DFT results

formula & space group & case & theory & remark & result \\
\hline
reaction Al(N(CH3)2)3* → Al(N(CH3)2)2* + N(CH3)2* on Al-terminated θ-CuAl2(001) precovered with 2.2 hfac per nm² & - & 1.83 nm² cell, hfac: hexafluoroacetylacetonate & harmonic transition-state theory on r2SCAN+rVV10//rev-vdW-DF2 & the same calculation in rev-vdW-DF2 missed its lab check on clean surfaces' barriers; the layer has a lower arrangement that the search missed; the surface itself rearranges; the layer rearranges into a higher form than its reference, and a lower one may exist; the search may have missed a lower arrangement of the layer; may be too fast, as any rise to the separated fragments isn't counted & log10 γ (reaction probability per gas-phase collision with the surface, no blocking by the layer, 300 °C) -9.4 \\
hydroxyl-covered anatase TiO$_2$(001) with a terminal OH density of 4.7 × 10¹⁴ cm⁻² & - & F atom (bonded to Ti of the surface; one of 2 alike) of reacted XeF2 (split into Xe (with no bond to the surface) and 2 × F (on Ti)), surface coverage 0.78 nm⁻² & HSE06 ΔSCF on r2SCAN+rVV10 geometries & its lab check passed, but had no case like this; the real surface's full reconstruction is left out; other products may be lower & F 1s core-level binding energy (CLBE, from the surface's pre-adsorption vacuum level, aligned to one measured peak) 689.42 eV \\
the second transition state in the aqueous cleavage of the Hf-O bond of Hf(OH)3-OHf(OH)3 (a cluster model of HfO2) by F⁻ & - & 4 further explicit waters, etchant at 1 mol/L, a path on which the metal first binds the new group; at this point: Hf-O breaks & ωB97M-V/SMD//B3LYP-D4 & - & Wiberg index of the scissile Hf–O bond to the leaving group 0.11; IAO atomic charge at the Hf centre 1.72 e; IAO charge on the leaving O -0.85 e \\
the aqueous cleavage of the Si-O bond of Si(OH)3-OB(OH)2 (a cluster model of borosilicate glass) by F⁻ with NH4⁺ & - & 3 further explicit waters, etchant at 1 mol/L, its parts already together, associative path & r2SCAN-D4/SMD//B3LYP-D4 & this method missed its lab check & ΔG(separated reactants → reactant complex) at 25 °C -3.7 kJ mol⁻¹; first transition-state free energy referenced to the reactants at infinite separation (silicon–fluorine bond formation, 25 °C) 37.1 kJ mol⁻¹; G(adduct intermediate) − G(separated reactants) at 25 °C 7.9 kJ mol⁻¹; G$_{rel}$(TS2) at 25 °C (Si–O bond rupture, isolated reactants = 0) 43.5 kJ mol⁻¹; free energy of the product complex with respect to the isolated reactants at 25 °C 13.8 kJ mol⁻¹ \\
atomic H adsorbed on Ru/Si-terminated CsCl-type RuSi(110) precovered with 15.4 F per nm² & - & 0.97 nm² cell & rev-vdW-DF2 & the surface itself rearranges; the layer rearranges into a lower form than its reference; an adsorbed state may be short-lived; the layer has a lower arrangement that the search missed; the search may have missed a lower arrangement of the layer; may include a further rebuilding of the surface; the layer is metastable & shortest interfacial H–Ru bond, adsorbate H to surface Ru 1.66 Å; shortest interfacial H–Si bond, adsorbate H to surface Si 1.78 Å \\
the reaction Al(CH3)2* → Al(CH3)* + CH3* on Al/Rh-terminated RhAl(110) precovered with 8.9 C per nm² & - & 1.01 nm² cell & optB88-vdW//rev-vdW-DF2 & the same calculation in rev-vdW-DF2 missed its lab check on clean surfaces' barriers; the surface itself rearranges; the layer rearranges into a lower form than its reference; the layer has a lower arrangement that the search missed; counts from the reactant's rearranged layer; the top may be too high, as its layer is in a higher form than the reactant's; may include a further rebuilding of the surface; the layer is metastable; no saddle, and the path may rise further & peak energy of the proposed reaction pathway with respect to the adsorbed reactant 0.28 eV; maximum of the proposed path's energy profile (separately adsorbed products set to zero) 0.82 eV \\
wurtzite GaN & P63mc & vacancy of Ga next to interstitial F, net spin 2 μB at charge 0 and 1 μB at charge -1 & HISS & the same atoms are lower as another defect; the spin is unsure; such barriers missed their lab check, and real ones can be far lower & Marcus barrier for conduction-band electron capture by the 0 charge state 0.56 eV; Marcus barrier height for hole trapping at the defect with charge -1 0.56 eV \\
zinc blende GaP & F-43m & N–H defect pair (N$_\text{P}$–H$_\text{i}$), q = 0, C3v & HSE06 at r2SCAN's lattice & - & N–H bond length at the defect (64-site supercell, single k-point) 1.040 Å \\
BN & F-43m & Ge migration by the interstitial mechanism, path: the lowest for long-range travel, charge 0 & r²SCAN & it may have changed its form; not checked against measurements & migration energy at +2% biaxial strain in the (001) plane for the most favorable orientation 6.017 eV \\
reaction Pt(CH3)3(Cp)* → Pt(cyclo[CCHCHCHCH])(CH3)3* + H* on Si-terminated PtSi(011) (axes b < a < c) precovered with 2.5 H per nm² & - & slab cell with a surface area of 1.58 nm² & harmonic transition-state theory on r2SCAN+rVV10//rev-vdW-DF2 & the same calculation in rev-vdW-DF2 missed its lab check on clean surfaces' barriers; may be too fast, as any rise to the separated fragments isn't counted & base-10 logarithm of the forward reaction rate constant in s⁻¹ at 200 °C 7.4; base-10 logarithm of the forward reaction rate constant in s⁻¹ at 300 °C 8.3; base-10 logarithm of the forward reaction rate constant in s⁻¹ at 400 °C 8.8 \\
CHOH adsorbed on a Ru(0001) slab already carrying 1.3 chd per nm² & - & 1.59 nm² cell, chd: 1,3-cyclohexadiene & rev-vdW-DF2 & an adsorbed state may be short-lived; the search may have missed a lower arrangement of the layer & shortest interfacial C–Ru bond, adsorbate C to surface Ru 2.06 Å; shortest interfacial O–Ru bond, adsorbate O to surface Ru 2.23 Å; C-H bond length of the adsorbed species 1.10 Å; C-O bond length of the adsorbed species 1.50 Å; O-H bond length of the adsorbed species 0.98 Å \\
Ni & Fm-3m & interstitial B, ferromagnetic, lowest-energy position, 6 Ni nearest neighbours around B, α-rhombohedral B as reference phase & r2SCAN on rescaled RPBE geometries & the same calculation in RPBE missed its lab check on heats of solution; this functional tends to overestimate metals' moments & E$_{sol}$ (no ZPE) 0.55 eV \\